Simulation summary

formula & system & functional & remark & result \\
\hline
Bi diffusion along the coincident-site Rh(111)/SiO$_2$(0001) heterointerface (O-terminated α-quartz SiO$_2$) & matched at 13:4 surface cells, rotated by 13.9°, SiO2 strained by -1.5% and -1.5% & r²SCAN & this method missed its lab check; an idealized interface; metastable, as the host can rebuild around the defect; the defect probably lies lower away from the interface; may depend on the cell's width & minimum activation energy over directions, referenced to bulk diffusion -0.57 eV; lowest grain-boundary diffusion activation energy relative to bulk, including the segregation energy -2.41 eV \\
a free-standing (100) film of 6 cation layers cut from antipolar orthorhombic (Pbca) ZrO2 & indexed on a 10.1 × 5.3 × 5.1 Å cell, with 1 × (O replaced by 2 F) on each face per 27 Å² cell & LDA on r2SCAN+rVV10 geometries & not checked against measurements; the bare film is only metastable & substitution energy per O replaced with 2 F, relative to the clean slab, with HF as reactant and H$_2$O as by-product (negative if exothermic) -2.552 eV \\
gaseous Ga(iPr)2 & name: diisopropylgallium & G0W0@ωB97X-D3(BJ)//ωB97X-D3(BJ) & not checked against measurements & binding energy of occupied level 1 counted down from the HOMO, degenerate levels counted once 6.8 eV; binding energy of occupied level 2 counted down from the HOMO, degenerate levels counted once 8.4 eV; binding energy of occupied level 3 counted down from the HOMO, degenerate levels counted once 8.9 eV; binding energy of occupied level 4 counted down from the HOMO, degenerate levels counted once 11.4 eV; binding energy of occupied level 5 counted down from the HOMO, degenerate levels counted once 12.0 eV; binding energy of occupied level 6 counted down from the HOMO, degenerate levels counted once 12.1 eV \\
reaction Ta(NH2)Cp(CO)3* → Ta(NH2)Cp(CO)2* + CO* on N-terminated ε-TaN(10-11) & - & optB88-vdW//rev-vdW-DF2 & this method puts whole depositions too far uphill & reaction energy with each species adsorbed separately -1.41 eV \\
gaseous YCl3(py)⁻ & doublet, anion of: trichloro(pyridine)yttrium & ωB97X-D3(BJ) & - & ZPE 2.458 eV \\
GaN(10-10), with one OH on each top Ga and one H on each top N & band of the symmetric Ga-N stretch of NH bonded to three Ga (7 modes per cell), 1.0 nm² cell & PBEsol & - & avg. bond length (stretching bonds) 1.945 angstrom \\
layer-ordered wurtzite AlN with all dopants in every second basal plane (Mg on 25% and Zr on 25% of all cation sites) & stress-free, Al24Mg12Zr12N48 cell, single domain & r2SCAN+rVV10 & this method missed its lab check & piezoelectric coefficient d$_{33}$ 19.1 pm/V; piezoelectric coefficient d$_{31}$ -7.1 pm/V; piezoelectric coefficient d$_{15}$ -5.7 pm/V; effective thin-film piezoelectric constant d33,f, clamped in plane, along c 10.61 pm/V \\
non-crystalline In-Zn oxide of metal composition In:Zn = 2:1 & O atom (neighbours Zn at 2.05 Å (which has 4 O), In at 2.05 Å (5 O), Zn at 2.07 Å (4 O), In at 2.28 Å (5 O); 2.5 Å from the defect) at an O vacancy (charge +2; the missing O was bonded to 1 In and 3 Zn; nearest metals Zn at 2.0 Å, Zn at 2.0 Å, Zn at 2.3 Å, In at 2.7 Å and In at 3.3 Å), 1 eV broadening, energy scale calibrated to ZnO's measured peak & LAK with a full core hole on r2SCAN geometries & not checked against measurements; a learned potential made the glass & O K-edge XANES peak height (absolute cross section, peak 1 of 3) 0.83 Mb; oxygen K-edge photoabsorption cross section at peak 2 of 3 0.84 Mb; O K-edge XANES peak cross-section (peak 3 of 3) 0.45 Mb \\
amorphous In-Zn oxide (In:Zn = 1:1) & O atom (bonded to 3 In and 1 Zn; 2.67 Å from the defect) at an O vacancy with one H 2.0 Å away (charge -1; as H on metal; the missing O was bonded to 1 In and 3 Zn; the metals nearest to the vacant site are In at 1.6 Å, Zn at 1.9 Å, Zn at 2.1 Å, Zn at 2.6 Å and Zn at 3.3 Å) & HSE06 on r2SCAN geometries & such values missed their lab check; a learned potential made the glass; it may ionize in a larger cell; metals trap two of the electrons, and in HSE06 such forms are almost never as stable as charge +1 & electric quadrupole coupling constant C_Q of the O-17 nucleus -3.08 MHz \\
MoCl$_5$ on an otherwise clean Ti(0001) surface & coverage 0.84 per nm², intact & vdW-DF2 & at best metastable, as a reacted form is lower in r2SCAN+rVV10 & d$_{min}$(Mo_ads-Ti_surf) 2.61 angstrom \\
isolated Sb atom on a single MoSe$_2$ layer & - & PBEsol & not checked against measurements; a closer site of lower spin may have been missed & adsorption energy referenced to the isolated gas-phase atom (negative if bound) -0.331 eV \\
layered hexagonal (held flat) Zn0.67Mg0.33O with Si on 4.17% of the cation sites and compensating vacancies on 4.17% of the cation sites & stress-free, one quasi-random Zn28Mg16Si2O48 cell & r2SCAN+rVV10 & - & Bader charge of Zn (average) 1.30 e; Bader charge of Mg (average) 1.74 e; Bader charge of Si (average) 3.29 e; Bader charge of O (average) -1.48 e \\